- Sc2AgZn2 (P4/mbm): r2SCAN meta-GGA unscreened intraband plasma energy 4.17 eV, smallest principal Drude plasma energy ħω_p 3.40 eV, lowest bulk plasmon energy 12.20 eV, LSPR quality factor −ε′/ε″ (λ = 633 nm) 0.44, solar absorptivity of the opaque material 41 %, daylight transmission at 10 nm thickness 34 %
- BaPbOS (Pca21, orthorhombic): r2SCAN+rVV10 electric field gradient Vzz at O 6.34 ×10²¹ V/m², O-site field-gradient asymmetry parameter 0.28, unsigned quadrupole coupling constant (QCC) of O 3.92 MHz, max. NQR freq. (O) 1.16 MHz, electric field gradient Vzz at S 6.02 ×10²¹ V/m², S-site field-gradient asymmetry parameter 0.95
- BaIn2Ga2 (I4/mmm, tetragonal): r2SCAN meta-GGA number of 4s electrons per gallium atom in filled states 1.2, Ga 4s-band center vs. EF (occupied states) -5.98 eV, number of 4p electrons per gallium atom in filled states 2.2, Ga 4p-band center vs. EF (occupied states) -2.89 eV
- Ba2MgZn4Ge3 (P-4m2, tetragonal): r2SCAN meta-GGA shear modulus of elasticity 35.8 GPa, Young's modulus of elasticity 88.0 GPa, transverse contraction ratio 0.23, theoretical density 5.82 g/cc, K 54.2 GPa, universal anisotropy index A^U 0.20
- PdPtAuZn (P4mm): r2SCAN meta-GGA mean atoms-in-molecules (AIM) basin volume for Pd 15.7 Å^3, mean atoms-in-molecules (AIM) basin volume for Pt 17.5 Å^3, mean atoms-in-molecules (AIM) basin volume for Au 17.2 Å^3, mean atoms-in-molecules (AIM) basin volume for Zn 10.2 Å^3
- CoNi6Zn3 (P21/m, monoclinic): r2SCAN meta-GGA number of 3d electrons per cobalt atom in filled states 7.7, Co 3d-band center vs. EF (occupied states) -2.76 eV, number of 3d electrons per nickel atom in filled states 8.9, Ni 3d-band center vs. EF (occupied states) -1.91 eV, number of 3d electrons per zinc atom in filled states 10, Zn 3d-band center vs. EF (occupied states) -7.41 eV
- Ca4Ni3Cu (Pmm2, orthorhombic): r2SCAN meta-GGA average volume per atom 22.2 Å^3/atom
- HfPdAgAl (F-43m, cubic): r2SCAN meta-GGA dNN(Hf–Ag) 2.80 Å, dNN(Hf–Pd) 2.80 Å, dNN(Pd–Al) 2.80 Å
- AuAlBr5 (C2/c, monoclinic): r2SCAN+rVV10 total DOS at the Fermi energy calculated with SOC 0.06 per eV per atom
- Ca2Pd3Au (R-3m, rhombohedral): r2SCAN meta-GGA (remark: metallic, and in good metals electrons carry most of the heat) Wiedemann–Franz estimate of κe at T = 300 K 59 W/(m K), Pugh's ratio B/G 2.51, longitudinal sound velocity 4.30 km s⁻¹, transverse acoustic velocity 2.19 km s⁻¹, average sound velocity 2.46 km s⁻¹, Debye temperature TD 273 K, minimum lattice thermal conductivity 0.67 W/(m K)
- Sr2Ag3Ga (Pmm2, orthorhombic): r2SCAN meta-GGA lightness in the CIE L*a*b* color space 82, a* -2, b* coordinate in CIELAB colour space -2, colour coordinate C* (CIELAB) 3
- anticotunnite Mg2Ge: r2SCAN meta-GGA unscreened intraband plasma energy 2.17 eV, smallest principal Drude plasma energy ħω_p 1.82 eV, lowest bulk plasmon energy 13.88 eV, solar absorptivity of the opaque material 47 %, daylight transmission at 10 nm thickness 13 %, spectral width of the hyperbolic regime 0.00 eV
- KLi2MoF6 (C2, monoclinic): r2SCAN+U magnetization 0.24 T
- YZrAs (I4/mmm, tetragonal): r2SCAN meta-GGA magnetization 0.067 T, degree of spin polarisation at the Fermi energy -26 %
- Ag3ZnIn (P-1, triclinic): r2SCAN meta-GGA mean atoms-in-molecules (AIM) basin volume for Ag 18.3 Å^3, mean atoms-in-molecules (AIM) basin volume for Zn 13.9 Å^3, mean atoms-in-molecules (AIM) basin volume for In 19.2 Å^3
- C15H15ClN4O4 (P-1, triclinic): r2SCAN+rVV10 ΔEf -0.14 eV per atom
- SnSbSe4 (C2/m, monoclinic): r2SCAN+rVV10 dNN(Sn–Se) 2.72 Å, dNN(Sb–Se) 2.77 Å
- SrTeSe2 (Pm, monoclinic): r2SCAN+rVV10 elastic constant C46 0.1 GPa
- Ba8RhPd2In (P2/m, monoclinic): r2SCAN meta-GGA average volume per atom 47.1 Å^3/atom
- C2H6N6 (P21/c, monoclinic): r2SCAN+rVV10 average C Bader charge 0.98 e, average H Bader charge 0.26 e, average N Bader charge -0.59 e
- Zr2NbRu5B2 (P4/mbm, tetragonal): r2SCAN meta-GGA number of 2p electrons per boron atom in filled states 2.4, B 2p-band center vs. EF (occupied states) -4.05 eV
- Mg2CoGe (P63/mmc, hexagonal): r2SCAN meta-GGA bulk modulus B 84 GPa
- KCN7 (P21/c): r2SCAN meta-GGA Pugh's ratio B/G 2.76, longitudinal sound velocity 3.46 km s⁻¹, transverse acoustic velocity 1.71 km s⁻¹, average sound velocity 1.92 km s⁻¹, Debye temperature TD 234 K, minimum lattice thermal conductivity 0.64 W/(m K)
- MgPd6Pt (P4/mmm, tetragonal): r2SCAN meta-GGA PDOS(EF) of palladium 4d orbitals per eV per atom of Pd 1.31, PDOS(EF) of platinum 5d orbitals per eV per atom of Pt 1.73